[a mean-field microkinetic model on rev-vdW-DF2 (worse than guessing on published processes)] thermal ALD of rhodium films on Rh(100) from the β-diketonate precursor Rh(acac)(CO)2 with O3 as the second reactant, doses: 10 Pa for 2 s then 100 Pa for 10 s, with 5 s purges, acac: acetylacetonate (remark: this model missed its lab check; the model has no sink for the precursor's carbon, so any that stays limits growth; saturation is unsure, as dense layers rebuild the surface; self-limited growth): net areal density of Rh atoms added per cycle at 200 °C = 3.2 atoms/nm², net areal density of Rh atoms added per cycle at 300 °C = 4.0 atoms/nm², net areal density of Rh atoms added per cycle at 400 °C = 4.0 atoms/nm²